Computed values

## monoclinic Sr2PbSnO6 (space group C2/m, #12), biaxially strained by +4.5% in the (001) plane
CHGNet 0.3.0+D3(BJ) (machine-learned potential) results
volume: 15 Å³ per atom

## monoclinic Ga4Al2P5As (space group Cm, #8), biaxially strained by -2% in the (001) plane
GW (G0W0@PBE) results
theoretical band gap: 2.0 eV

## Mn2BiCl (space group P-6m2)
DFT-PBE results
volume: 24 Å³ per atom

## rhombohedral Cs6OCl4 (space group R-3c, #167), ε = +1.6% along [11-20], all other strain components zero
DFT-PBEsol results
energy relative to the unstrained cell: 0.602 meV/atom
uniaxial stress, positive in tension: 0.316 GPa